Computed values

## T2-Al2MgC2
r²SCAN results
electronic permittivity by r2SCAN: 7.27

## La2AgSBr5 [Pm]
r²SCAN results
electronic permittivity by r2SCAN: 4.98

## Al2HgTe4 [I-4, #82]
r²SCAN results
electronic permittivity by r2SCAN: 8.28

## Cs3Li2GeAs3 [P-62m]
r²SCAN results
electronic permittivity by r2SCAN: 6.10

## AuCs3Te2 [R-3c, #167]
r²SCAN results
electronic permittivity by r2SCAN: 3.76

## Li3PS4 [R3m, #160]
r²SCAN results
electronic permittivity by r2SCAN: 4.43

## Cd2SeBr2 [R-3m, #166]
r²SCAN results
electronic permittivity by r2SCAN: 5.55

## GeF2 [P2_12_12_1, #19]
r²SCAN results
electronic permittivity by r2SCAN: 2.90

## TaNaO3 [R3c, #161]
r²SCAN results
electronic permittivity by r2SCAN: 4.61

## Ca3La2YO12B3 [P1, #1]
r²SCAN results
electronic permittivity by r2SCAN: 3.41

## AuLi2PSe4 [I-4, #82]
r²SCAN results
electronic permittivity by r2SCAN: 6.62

## RbBr3 [Cmcm]
r²SCAN results
electronic permittivity by r2SCAN: 3.95

## Ca4Bi2O [I4/mmm]
r²SCAN results
electronic permittivity by r2SCAN: 8.69

## Cd2CaAs2 [P-3m1, #164]
r²SCAN results
electronic permittivity by r2SCAN: 11.54

## Sr2ZnO2Br2 [I4/mmm]
r²SCAN results
electronic permittivity by r2SCAN: 3.81

## BaThB2O6 [R-3, #148]
r²SCAN results
electronic permittivity by r2SCAN: 3.06

## NaCsO [P2_1/c, #14]
r²SCAN results
electronic permittivity by r2SCAN: 3.50

## NbLi2NaSe4 [P-1, #2]
r²SCAN results
electronic permittivity by r2SCAN: 7.11

## CaICl [P2_13, #198]
r²SCAN results
electronic permittivity by r2SCAN: 3.47

## LiCl3 [C2/m, #12]
r²SCAN results
electronic permittivity by r2SCAN: 4.46

## Ca2SbI [R-3m, #166]
r²SCAN results
electronic permittivity by r2SCAN: 6.12

## normal spinel Mg2SnO4 [Fd-3m]
r²SCAN results
electronic permittivity by r2SCAN: 3.51

## MgP4 [P2_1/c, #14]
r²SCAN results
electronic permittivity by r2SCAN: 9.14

## Pb2OF2 [P42/nmc]
r²SCAN results
electronic permittivity by r2SCAN: 4.06